Calculated properties

The (001) surface of monoclinic Cd₂IP₃ (C2/c, No. 15) (film thickness 3.7 Å) was studied in SCAN (remark: doubtful: it includes the strain energy of another functional's geometry), where its surface energy equals 0.43 J/m². Within DFT (LDA), the (11-20) surface of trigonal S₂SeZn₃ (P3m1, No. 156) (film thickness 7.7 Å) (remark: doubtful: it includes the strain energy of another functional's geometry) is found to have a surface energy of 0.57 J/m². The (10-10) surface of WC (P63/mmc) (12.6 Å film) was studied in WC (remark: doubtful: it includes the strain energy of another functional's geometry), where its surface energy equals 2.76 J/m². When WC (P-6m2) is measured, the mean surface energy is 2.8 J/m². Within SevenNet-l3i5 (machine-learned potential), the (010) surface of CoB (Cmcm) (14.3 Å film) is found to have a surface energy of 2.30 J/m². The (0001) surface of hexagonal Ag₃Zn (P6₃/mmc, No. 194) (film thickness 6.9 Å) was studied in DFT-r2SCAN, where its surface energy equals 0.87 J/m². Within DFT-r2SCAN, the (110) surface of SiO2 (C2221) (13.0 Å film) is found to have a surface energy of 1.97 J/m². When SiO2 (phase not stated) is measured, the mean surface energy is 0.2577 J/m² (powder, filler surface in air, sum of dispersion and polar components, gravimetric wetting measurement). Within vdW-DF-cx, the (11-20) surface of trigonal ordered In₀.₅Ga₀.₅Sb (P3m1, No. 156) (film thickness 4.5 Å) (remark: doubtful: it includes the strain energy of another functional's geometry) is found to have a surface energy of 0.44 J/m². The (110) surface of sphalerite TeZn (film thickness 6.4 Å) was studied in PET-MAD-S 1.6 (machine-learned potential), where its surface energy equals 0.38 J/m². Experiment gives the (110) surface of TeZn (F-43m) a surface energy of 0.56 J/m² ((110) face, fracture energy, fracture experiments). The (100) surface of monoclinic ReSi₄V (C2/m, No. 12) (film thickness 19.1 Å) was studied in revPBE (remark: doubtful: it includes the strain energy of another functional's geometry), where its surface energy equals 2.25 J/m². The (11-20) surface of rhombohedral IrPt (R-3m, No. 166) (film thickness 5.5 Å) was studied in PET-OMAD-S (machine-learned potential), where its surface energy equals 2.67 J/m². Within DFT-r2SCAN, the (110) surface of BeNi (Pm-3m) (9.1 Å film) is found to have a surface energy of 2.54 J/m². Within WC, the (010) surface of Li2TaNbN4 (C2/m) (7.6 Å film) (remark: doubtful: it includes the strain energy of another functional's geometry) is found to have a surface energy of 2.36 J/m². Within DFT-PBE, the (100) surface of tetragonal CoIrNiSi₆ (I4mm, No. 107) (film thickness 7.7 Å) is found to have a surface energy of 1.34 J/m². The (100) surface of orthorhombic AlBr₄Li (Cmmm, No. 65) (film thickness 12.6 Å) was studied in DFT-PBEsol, where its surface energy equals 0.47 J/m². The (010) surface of orthorhombic FePTa (Pnma, No. 62) (film thickness 7.1 Å) was studied in DFT (LDA) (remark: doubtful), where its surface energy equals 3.44 J/m². The (100) surface of tetragonal Cd₂Se₃Zn (I-4m2, No. 119) (film thickness 4.3 Å) was studied in TPSS (remark: doubtful: it includes the strain energy of another functional's geometry), where its surface energy equals 0.21 J/m². Within MACE-MPA-0 (machine-learned potential), the (100) surface of monoclinic ordered W₀.₈Mo₀.₂ (C2/m, No. 12) (film thickness 6.4 Å) is found to have a surface energy of 3.56 J/m². Within rev-vdW-DF2, the (110) surface of rock-salt InP (Fm-3m) (7.7 Å film) (remark: doubtful: it includes the strain energy of another functional's geometry) is found to have a surface energy of 0.72 J/m². In experiments on InP (F-43m), the surface energy is 0.86 J/m² ((110) face, fracture surface energy). The (0001) surface of rhombohedral Ga₂Li₃ (R-3m, No. 166) (film thickness 13.8 Å) was studied in PET-OMat-S (machine-learned potential), where its surface energy equals 1.65 J/m². Within DFT-PBEsol, the (010) surface of orthorhombic Si₂Ti (Immm, No. 71) (film thickness 15.4 Å) (remark: doubtful: it includes the strain energy of another functional's geometry) is found to have a surface energy of 2.09 J/m². Within DFT-PBEsol, the (11-20) surface of rhombohedral CdPbSSe (R3m, No. 160) (film thickness 6.1 Å) is found to have a surface energy of 0.41 J/m². The (100) surface of monoclinic N₄NaScZn₄ (P2/m, No. 10) (film thickness 5.8 Å) was studied in DFT-PBE (remark: doubtful: it includes the strain energy of another functional's geometry), where its surface energy equals 0.81 J/m². Within DFT (LDA), the (100) surface of tetragonal As₂CaNi₂ (I4/mmm, No. 139) (film thickness 4.1 Å) is found to have a surface energy of 1.16 J/m². Within DFT-PBE, the (001) surface of rock-salt AgBr (Fm-3m, No. 225) (film thickness 5.8 Å) is found to have a surface energy of 0.10 J/m². The (100) surface of ZrTiSi2 (Pmn21) (7.5 Å film) was studied in PET-OMat-S (machine-learned potential), where its surface energy equals 1.81 J/m². The (010) surface of monoclinic ordered Sc₀.₅In₀.₅N (C2/m, No. 12) (film thickness 4.9 Å) was studied in PET-MAD-S 1.6 (machine-learned potential), where its surface energy equals 2.56 J/m². The (001) surface of B31 NiSi (film thickness 8.4 Å) was studied in WC (remark: doubtful: it includes the strain energy of another functional's geometry), where its surface energy equals 2.23 J/m². The (100) surface of monoclinic Cr₃Fe₄ (C2/m, No. 12) (film thickness 4.1 Å) was studied in DFT-PBEsol (remark: doubtful), where its surface energy equals 3.68 J/m². The (11-20) surface of AlCu (R-3m) (8.3 Å film) was studied in RPBE (remark: doubtful: it includes the strain energy of another functional's geometry), where its surface energy equals 0.99 J/m². Within MACE-MPA-0 (machine-learned potential), the (010) surface of orthorhombic CNbSTa (Imm2, No. 44) (film thickness 6.3 Å) is found to have a surface energy of 1.51 J/m². The (10-10) surface of trigonal MoN₂Ta (P-3m1, No. 164) (film thickness 7.5 Å) was studied in PBE+rVV10L (remark: doubtful: it includes the strain energy of another functional's geometry), where its surface energy equals 2.43 J/m². The (001) surface of tetragonal AgLi₂Sn₂ (I4₁/amd, No. 141) (film thickness 14.9 Å) was studied in PBE+D3, where its surface energy equals 1.21 J/m².